Calculations on the band of the symmetric Ru-O stretch of O bonded to Hf and two Ru (one mode per cell) at the reacting site after the step HfCl4 → HfCl3* + Cl* on Ru(0001) + 1/4 ML O (hcp hollows, 2×2) (slab model with a cell area of 1.0 nm²) with rev-vdW-DF2 (remark: such values missed their lab check in r2SCAN+rVV10; the product may have lower forms) yield a vibrational frequency in the harmonic approximation of 377 cm⁻¹.

Calculations on the removal of one surface atom as AgO(g) on initially bare Ag(100), after adsorbing 0.8 O per nm² (1.33 nm² cell) with rev-vdW-DF2//r2SCAN+rVV10 (remark: not checked against measurements; an upper bound) yield a minimum removal energy over the sites sampled, any ligands coming from the surface of 4.71 eV.

With DFT-PBEsol, we obtain for the band of the bend of CH bonded to two C and Ru (mixed with the C-C stretch of CH bonded to two C and Ru; the 3rd highest in wavenumber of 6 such; 2 modes per cell) at the reacting site after the step O-H* + RuCpEt(CO)2 → O-Ru(C5H5)(CO)2* + C2H6 on α-cristobalite SiO2(101) with 4.9 single silanols per nm² (1.6 nm² cell) (remark: not checked against measurements; the product may have lower forms) an IR intensity per cell from the dynamic dipole normal to the surface of 2.3 km/mol.

With DFT-PBEsol, we obtain for isolated Cu_ad on pseudomorphic Cu_2ML/Pt(111) (remark: it's partly embedded in the top layer; the added element's arrangement is assumed) a d_min(adatom–Cu) at the lowest-energy adsorption site of 2.29 Å, a had at the global-minimum site (zero at the clean surface's outermost atom) of 0.82 Å, a Bader charge at the most stable site of -0.05 e and a magnitude of the Hirshfeld atomic spin population N↑ − N↓ of the adatom at the minimum-energy site of 0.00 μ_B.

Calculations on the recoil ejection of GaF from the surface of reconstructed amorphous InGaZnO4 with OH, then OH replaced by F at 6.9 per nm² (kick along the outward normal to the group GaF as a whole with ligands that it shared with its neighbours, which has 3 Ga-O, 1 Ga-F and 1 F-In bonds to the surface and whose Ga lies 1.70 Å below the highest atom, 1.16 nm² cell at 0 K) with DFT-r2SCAN (remark: a learned potential made the glass) yield an avg. Bader charge (bonded F neighbors, pre-kick) of -0.76 e, an avg. Bader charge (bonded In neighbors, pre-kick) of 2.05 e and an avg. Bader charge (bonded O neighbors, pre-kick) of -1.27 e.

Calculations on an H atom (of a hydroxyl; nearest O at 0.969 and 2.12 Å; its O has Zn at 2.05 Å (which has 5 O), In at 2.20 Å (6 O)) at interstitial H (charge +1; as a hydroxyl; nearest metals Zn at 2.4 Å, In at 2.6 Å, In at 2.8 Å, In at 2.8 Å and In at 3.4 Å) in amorphous In-Zn-O with In:Zn = 2:1 with LAK on r2SCAN geometries (remark: such values missed their lab check, which had only other elements; a learned potential made the glass; includes a lasting rearrangement of the glass) yield a ²H C_Q of 0.294 MHz and a ηQ of 0.02.

Calculations on the gas-phase reaction of Pt(CH3)2(COD) and AlI3 yielding Pt(CH3)(COD)I and Al(CH3)I2 (cod: 1,5-cyclooctadiene) with PW6B95-D3(BJ)//ωB97X-D3(BJ) (remark: not checked against measurements; the saddle lies below the separated products; part of the path wasn't followed, so the barrier may be higher) yield a ΔH‡ (298 K, singlet, vs. separated reactants) of -77.0 kJ mol⁻¹.

Calculations on a surface Mo atom (bonded to H and 10 Mo, and to C of the adsorbate; 0.1 Å above the adsorbate-free surface's top heavy atom; one of 2 alike) beside reacted SiH2(NEt2)2 (split into C8H21N2Si (on Mo) and H (on Mo)) on clean (110) surface of molybdenum (surface coverage 0.65 nm⁻²) with RPBE ΔSCF on r2SCAN+rVV10 geometries (remark: its lab check passed, but had no case like this; other products may be lower) yield a Mo 3d5/2 core-level binding energy relative to EF (calibrated against one experimental peak) of 227.80 eV and a binding energy offset of the molybdenum 3d5/2 photoemission peak from the substrate's own peak of -0.09 eV.

Calculations on an O atom (bonded to 1 In, 1 Ga and 2 Zn; 2.79 Å from the defect) at an O vacancy holding one H (charge -1; as H on metal; the missing O was bonded to 2 Ga and 1 Zn; nearest metals Ga at 1.6 Å, Zn at 1.7 Å, Ga at 1.9 Å, Ga at 2.9 Å and Zn at 3.4 Å) in amorphous phase of In-Ga-Zn-O with 1:3:2 cation stoichiometry with DFT-r2SCAN (remark: such values missed their lab check; a learned potential made the glass; it may ionize in a larger cell; metals trap two of the electrons, and in HSE06 such forms are almost never as stable as charge +1; the sign means little, as η is near 1) yield an oxygen-17 quadrupolar coupling C_Q of 2.04 MHz and a ηQ of 0.90.

With r2SCAN+rVV10, we obtain for the SnSe2/Ga2Se3 heterobilayer with polar α-In2Se3-type Ga2Se3 (1x1 on 1x1, misfit strain in the polar layer, difference between its polarization states, P toward SnSe2 minus P away) (remark: not checked against measurements; rough, as the gap is nearly or fully closed) a change in the electric potential rise from the lower to the upper vacuum region of 2.417 V.

With DFT-PBEsol, we obtain for diffusion of the pair of substitutional Cu and a vacancy on Ta sites along the (10-12) twin boundary in WC-type TaN (remark: not checked against measurements; the defect probably lies lower away from the boundary; not relaxed in its magnetic state) a minimum migration barrier over directions, relative to the bulk value of 0.38 eV and a migration barrier in the easiest direction minus the bulk's, plus the segregation energy of -0.71 eV.

With ωB97M-V//ωB97X-D3(BJ) (ωB97X-V for some structures), we obtain for the gas-phase protolysis WH2(O)F2 + H2 → WH3(O)F + HF an Eckart tunneling coefficient of the highest-lying transition state at 100 °C of 1.5, an Eckart tunneling coefficient of the highest-lying transition state at 200 °C of 1.3, an Eckart tunneling coefficient of the highest-lying transition state at 300 °C of 1.2 and an Eckart tunneling coefficient of the highest-lying transition state at 400 °C of 1.1.